Computed values

Within DFT (PBE), NiSiP (space group P2₁3) is found to have a density of 4.61 g/cm³, an energy above competing phases of 213 meV/atom, a cohesive energy of 4.45 eV/atom and a states at Fermi level of 0.61 per eV per atom.

Ba₃Ca₂Sb₃ (space group P6₃/mcm) was studied in DFT (PBE), where its density equals 4.68 g/cm³, its energy above competing phases equals 45 meV/atom, its cohesive energy equals 3.16 eV/atom and its states at Fermi level equals 0.15 per eV per atom.

G-phase Hf₆Ni₁₆Si₇ was studied in r2SCAN meta-GGA, where its density equals 10.10 g/cm³, its energy above competing phases equals -96 meV/atom, its cohesive energy equals 5.80 eV/atom and its states at Fermi level equals 0.50 per eV per atom.

Within r2SCAN meta-GGA, CaHgIn (space group Pnma) is found to have a density of 7.61 g/cm³, an energy above competing phases of 0 meV/atom, a cohesive energy of 2.21 eV/atom and a states at Fermi level of 0.30 per eV per atom.

Lu₃Zr₃B₂S₄ (space group P3̄m1) (treated as non-magnetic) was studied in DFT (PBE), where its density equals 7.39 g/cm³, its cohesive energy equals 6.03 eV/atom and its states at Fermi level equals 0.42 per eV per atom.

VCo₃B₂ (space group P6/mmm) was studied in DFT (PBE), where its density equals 7.23 g/cm³, its energy above competing phases equals 190 meV/atom, its cohesive energy equals 5.73 eV/atom and its states at Fermi level equals 0.80 per eV per atom.

Within r²SCAN+U, Rb₂CuScF₆ (space group I4/mmm) (treated as non-magnetic) is found to have a density of 4.23 g/cm³.

Within r2SCAN meta-GGA, CsDyZnTe₃ (space group Cmcm) is found to have a density of 5.60 g/cm³ and an energy above competing phases of -23 meV/atom. Experiment gives it a density of 5.803 g/cm³ (orthorhombic, 153 K, calculated from X-ray cell).

Pt8Sb6Te2Cl3 (space group P-3m1) was studied in r2SCAN meta-GGA, where its density equals 8.82 g/cm³, its cohesive energy equals 4.11 eV/atom and its states at Fermi level equals 0.35 per eV per atom.

NiGe (space group P4/nmm) was studied in r2SCAN meta-GGA, where its density equals 8.41 g/cm³, its energy above competing phases equals 122 meV/atom, its cohesive energy equals 4.41 eV/atom and its states at Fermi level equals 0.29 per eV per atom.

Within vdW-DF3-opt2, Na3AlP2 (space group Ibam) is found to have a density of 1.97 g/cm³. In experiments on it, the density is 1.94 g/cm³ (orthorhombic, X-ray density).

Cs₃ZnBr₅ (space group I4/mcm) was studied in DFT (PBE), where its density equals 3.79 g/cm³, its energy above competing phases equals 1 meV/atom and its cohesive energy equals 2.69 eV/atom.

KNb(CN)₃ (space group R3̄m) was studied in r2SCAN meta-GGA, where its density equals 2.11 g/cm³, its energy above competing phases equals 555 meV/atom and its cohesive energy equals 5.55 eV/atom.

Within r2SCAN meta-GGA, TaB3 (space group P-62m) is found to have a density of 10.42 g/cm³, a cohesive energy of 6.83 eV/atom and a states at Fermi level of 0.316 per eV per atom.

Within DFT (PBE), Cs₂HfSe₃ (space group Cmcm) is found to have a density of 4.89 g/cm³ and a cohesive energy of 4.01 eV/atom.

Sr₂SbF (space group Pmmn) was studied in r2SCAN meta-GGA, where its density equals 4.35 g/cm³ and its cohesive energy equals 4.07 eV/atom.